First-principles data

With r2SCAN+rVV10, we obtain for an O atom (in O4Ru; bonded to Ru, and to Si of the surface; one of 2 alike) of reacted RuO4 (turned into H2NO4Ru (with NH2 from the slab, on Si)) on a-Si<sub>2</sub>N<sub>2</sub>O terminated by NH<sub>2</sub> (1.7 nm⁻²), OH (3.4 nm⁻²) and NH (3.4 nm⁻²) (θ = 0.85 nm⁻²) (remark: one small patch, and a learned potential made the glass; the surface is metastable, as it has a lower form; other products may be lower) an O-Ru bond distance of 1.98 Å, an O–Si bond length to the surface of 1.65 Å and a height h above the top non-H atom of the adsorbate-free slab of -0.1 Å.